Simulation summary

optB88-vdW//rev-vdW-DF2 run on the reaction H2* → 2 H* on Ru(0001) precovered with 1.9 acac per nm², 1.59 nm² cell, acac: acetylacetonate (remark: not checked against measurements; an adsorbed state may be short-lived) finished: ΔE_r (each adsorbed species calculated separately) = -0.64 eV